Simulation summary

Task: estimate the scalar-relativistic MP2 result for a neutral Y atom interacting with a neutral Bi atom in vacuum (lowest-energy electronic solution found, vs. two non-interacting atoms) (remark: not checked against measurements; lacks spin-orbit coupling, which matters here).
Answer: interaction energy (1.1 Å apart) 198.0 eV, interaction energy (1.2 Å apart) 134.1 eV, interaction energy (1.3 Å apart) 92.21 eV, interaction energy (1.4 Å apart) 63.54 eV, interaction energy (1.5 Å apart) 43.73 eV and interaction energy (1.6 Å apart) 29.65 eV

Q: What does r²SCAN+rVV10 give for the band of the antisymmetric Mo-F stretch of F bonded to Mo (4 modes per cell) at the reacting site before the step O-MoF5* + H2O → O-MoF4(OH)* + HF (earlier: MoF6 binds at O-H and loses F as HF) on hydroxylated alpha-Al2O3 (0001) carrying 15.3 × 10¹⁴ bridging OH/cm² (simulation cell of 1.4 nm²) (remark: not checked against measurements; less sure, as it couples to atoms that were held)?
A: The infrared intensity (per cell, field normal to the surface) is 33 km/mol.

Task: estimate the r²SCAN+rVV10 result for the band of the antisymmetric N-C stretch of CH3 bonded to N (mixed with the skeletal bend at Si bonded to N and three Si; rock of CH3 bonded to N; one mode per cell) at the reacting site after the step SiMe3(NMe2) → SiMe3* + NMe2* on clean Si(100)-p(2×2) with buckled dimers (simulation cell of 1.2 nm²) (remark: not checked against measurements; this method's intensities are noisy on Si and Ge, and weak ones by twofold or more; the product may have lower forms).
Answer: infrared intensity (per cell, field normal to the surface) 1.2 km/mol

Task: estimate the HSE06-D3//r²SCAN+rVV10 result for N2O on dehydrated amorphous SiO2 with strained, exposed Si and 1.4 free OH/nm² (molecular adsorbate, areal density 0.69 nm⁻²) (remark: the same calculation in r2SCAN+rVV10 missed its lab check; one small patch, and a learned potential made the glass; the surface is metastable, as it has a lower form).
Answer: adsorption energy (negative if bound) -0.26 eV

Task: estimate the rev-vdW-DF2 result for CH3N on tetragonal MoSi2(112) with Si termination.
Answer: shortest bond from adsorbate N to surface Si 1.80 Å, shortest bond from adsorbate N to surface Mo 2.26 Å, C-H bond length within the adsorbate 1.10 Å and C-N bond length within the adsorbate 1.48 Å

Task: estimate the r²SCAN with half a core hole result for an O atom (neighbours In at 2.12 Å (which has 5 O), In at 2.13 Å (5 O), In at 2.19 Å (6 O), In at 2.26 Å (6 O)) in amorphous form of In2O3 (quenched, defect-free, sample ID 4, 1 eV broadening applied, energy calibrant: measured ZnO peak) (remark: such values missed their lab check; a learned potential made the glass).
Answer: onset of the O K-edge absorption (where the cross-section reaches 0.25 Mb) 531.62 eV, centroid of the O K-edge absorption (over 528 to 548 eV) 538.29 eV, peak energy of the O K-edge absorption (1st of 3 peaks) 534.0 eV, peak energy of the O K-edge absorption (2nd of 3 peaks) 538.4 eV and peak energy of the O K-edge absorption (3rd of 3 peaks) 545.6 eV

Q: What does r²SCAN+rVV10 give for a free-standing (110) film of 5 cation layers cut from polar orthorhombic (Pmn21) HfO2 (indexed on a 3.4 × 5.1 × 3.8 Å cell, at +1.5% biaxial strain, bare) (remark: not checked against measurements)?
A: The mean cation Bader charge in cation layer 1 (counted from the surface, mean of both faces) is 2.62 e, the mean cation Bader charge in cation layer 2 (counted from the surface, mean of both faces) is 2.66 e and the mean cation Bader charge in cation layer 3 (counted from the surface, mean of both faces) is 2.66 e.

Task: estimate the harmonic transition-state theory on optB88-vdW//rev-vdW-DF2 result for Ru–ligand bond scission in Ru(CH3CH(CH2)CH3)Cl3* giving RuCl3* + CH3CH(CH2)CH3* over Al-terminated RuAl(100) (remark: the same calculation in rev-vdW-DF2 missed its lab check on barriers).
Answer: log10 of the forward rate constant in s⁻¹ (200 °C) 1.6, log10 of the forward rate constant in s⁻¹ (300 °C) 3.6 and log10 of the forward rate constant in s⁻¹ (400 °C) 5.0